Task: estimate the r2SCAN (VASP) result for substitutional Mn solute on the Ga site at a coherent (111) twin boundary in cubic GaAs (gallium monoarsenide) in F-43m (rotational twin, q = -1, referenced to the corresponding bulk site on the polar fault's low-energy side) (remark: not checked against measurements; uncertain by about 0.005 eV from the potential step across the fault).
Answer: relative energy of the site in a hexagonally stacked layer 1.2 Å from the fault centre towards the anion-terminated face -0.021 eV, site energy at 2.0 Å from the fault center toward the cation face (cubic stacking) 0.000 eV, segregation energy E_seg (negative if favorable) in locally cubic stacking, 4.5 Å from the fault center on the anion-face side -0.002 eV and site energy at 5.3 Å from the fault center toward the cation face (cubic stacking) 0.003 eV

Task: estimate the HSE06-D3(BJ) result for the band of the bend of OH bonded to Hf and O (mixed with the torsion of OH bonded to Si; bend of OH bonded to Hf and Si; the lower in wavenumber of 2 such; 2 modes per cell) at the reacting site after the step O-HfCl3* + H2O2 → O-HfCl2(OOH)* + HCl (earlier: HfCl4 binds at O-H and loses Cl as HCl) on SiO2(101) (α-cristobalite, 4.9 single silanols/nm²) (1.6 nm² surface cell) (remark: such values missed their lab check in r2SCAN+rVV10; the product may have lower forms; less sure, as it couples to atoms that were held).
Answer: harmonic freq. (intensity-weighted avg.) 621 cm⁻¹

Task: estimate the PBEsol result for polar orthorhombic (Pca21) Hf0.25Zr0.75O2 with Ti on 6.25% of the cation sites (stress-free, one quasi-random Zr23Hf7Ti2O64 cell, uniform polarization reversal through the tetragonal structure) (remark: the same calculation in r2SCAN+rVV10 missed its lab check; real films switch at far lower fields).
Answer: intrinsic Ec from the steepest slope of the path (forward) 10.0 MV/cm and homogeneous-switching coercive field from the path's steepest slope, backward 11.4 MV/cm

Q: What does B3LYP-D4/C-PCM give for the first intermediate in the aqueous cleavage of the Si-Si bond of SiH(OH)-SiH2 in the ring SiH(OH)(SiH2)5 (a cluster model of amorphous silicon) by OH⁻ (3 further explicit waters, etchant at 1 mol/L, associative path; at this point: adduct)?
A: The Si–Si distance to the leaving group is 2.359 Å.

Q: What does r2SCAN give for Pd at the Σ11 (113)[1-10] symmetric tilt grain boundary in fcc Rh (substituting for Rh 1.3 Å from the boundary plane, one solute atom per 0.84 nm²) (remark: this method missed its lab check)?
A: The impurity segregation energy with respect to the substitutional position in bulk Rh (negative = attractive) is -0.07 eV.

Q: What does PBEsol on rescaled r2SCAN geometries give for the P–vacancy complex in cubic Pd (palladium) in Fm-3m (remark: not checked against measurements; run without spin, though r2SCAN would give the crystal moments)?
A: The log10 of the vacancy concentration per host atom required to trap 50% of the P at 100 °C is -23.0, the log10 of the vacancy concentration per host atom required to trap 50% of the P at 400 °C is -13.6 and the log10 of the vacancy concentration per host atom required to trap 50% of the P at 800 °C is -9.2.

Q: What does r2SCAN+rVV10 give for an N atom (in C2H6N; bonded to 2 C, and to Hf of the surface) of the adsorbed product of the step Ta(NMe2)5 → Ta(NMe2)4* + NMe2* on pristine monoclinic HfO2(-111) (adsorbed at an areal density of 0.76/nm²) (remark: the product may have lower forms)?
A: The bonded N–C distance is 1.45 Å, the distance from adsorbate N to the bonded surface Hf atom is 2.08 Å and the z − z(top heavy atom of the adsorbate-free surface) is 1.3 Å.

Task: estimate the G0W0@ωB97X-D3(BJ)//ωB97X-D3(BJ) result for gaseous InMe(NMe2) (name: (dimethylamido)(methyl)indium) (remark: not checked against measurements).
Answer: binding energy of the occupied level numbered 7 from the HOMO, degenerate sets counted once 12.7 eV, binding energy of the occupied level numbered 8 from the HOMO, degenerate sets counted once 13.4 eV, binding energy of the occupied level numbered 9 from the HOMO, degenerate sets counted once 13.9 eV, binding energy of the occupied level numbered 10 from the HOMO, degenerate sets counted once 14.6 eV, binding energy of the occupied level numbered 11 from the HOMO, degenerate sets counted once 15.0 eV and binding energy of the occupied level numbered 12 from the HOMO, degenerate sets counted once 15.5 eV